TiZr2Mg2(110) (#139), slab thickness = 4.3 Å | DFT (r2SCAN) | mean distance to the nearest neighbour: 2.866 Å | distance between the film's outermost nuclei: 2.044 Å | shortest distance between two atoms: 2.731 Å
SnHfS2Te2 (#10), two-dimensional crystal, 2-layer-thick film | r2SCAN+D3(BJ) | mean distance to the nearest neighbour: 2.658 Å | height between the outermost atoms: 10.29 Å | mean spacing of the layers: 6.547 Å
PtSn2TaSe8 (#6), two-dimensional crystal, 1 monolayer | r2SCAN+D3(BJ) | mean distance to the nearest neighbour: 2.587 Å | height between the outermost atoms: 3.255 Å | lattice constant a: 3.709 Å | lattice constant b: 13.08 Å
IrRu3Hf4(100) (#139), slab thickness = 11.4 Å | DFT (r2SCAN) | mean distance to the nearest neighbour: 2.730 Å | distance between the film's outermost nuclei: 9.269 Å | shortest distance between two atoms: 2.626 Å